When a vacancy on the Si sublattice of 3C-carborundum (F-43m) (net charge +2 per defect, number density 1 x 10^20/cm^3, scattering by free charge carriers excluded) is calculated with PBEsol (partly with r²SCAN force constants) + T-matrix and Boltzmann transport (remark: the same calculation in r2SCAN missed its lab check on dopants that give free carriers; the defect's scattering is probably a little low; the change in the bonds probably reaches beyond the atoms calculated; rough, as its electronic state depends on the k-points; a lower structure may have been missed; this charge state may not be the stable one; sensitive to a small gap between the defect's levels), the average inverse phonon lifetime due to defects at 2 THz is 1.4 ns⁻¹, the average inverse phonon lifetime due to defects at 3 THz is 7.6 ns⁻¹, the average inverse phonon lifetime due to defects at 4 THz is 27 ns⁻¹, the average inverse phonon lifetime due to defects at 6 THz is 150 ns⁻¹, the average inverse phonon lifetime due to defects at 8 THz is 200 ns⁻¹ and the average inverse phonon lifetime due to defects at 12 THz is 130 ns⁻¹.